Computed values

SrCaAgBi (space group #216)
functional: r2SCAN+rVV10 shifted to the HSE06 gap
n∞: 8.10
optical dielectric constant: 65.6
RI at 589 nm: 3.24
E_onset (direct absorption, α = 1/μm): 0.17 eV
theoretical absorption threshold measured from the band-gap energy: 0.01 eV
E_onset (direct absorption, α = 10/μm): 0.47 eV

CaVP2O7 (space group #2)
functional: r2SCAN+U
volume per atom: 11.7 Å³/atom

BiCrBO5 (space group #15)
functional: DFT-HSE06
magnitude of the largest Cr magnetic moment within atomic spheres: 1.76 μ_B
magnitude of the largest O magnetic moment within atomic spheres: 0.13 μ_B

CaRhAsO6 (space group #163)
functional: DFT-r2SCAN
net magnetic moment μ: 0.22 μ_B/atom

Tl2Cu2ZrSe4 (space group #12)
functional: DFT-r2SCAN
conduction-band effective mass along b: 0.23 m_0
electron effective mass at 23° from the c axis: 0.67 m_0
me* (9° from [101]): 2.8 m_0

ErSi2 (space group P6/mmm)
functional: DFT-r2SCAN
real permittivity ε′ at 633 nm: -20
imaginary relative permittivity (2nk) at 633 nm: 26

Ba5MgIn2 (space group #140)
functional: DFT-r2SCAN
closest In–In contact distance: 3.14 angstrom
closest Ba–In contact distance: 3.63 angstrom
closest Ba–Mg contact distance: 4.02 angstrom

BiScTaO6 (space group #102)
functional: DFT-r2SCAN
worst-axis ρ0λ: 135 ×10⁻¹⁶ Ω m²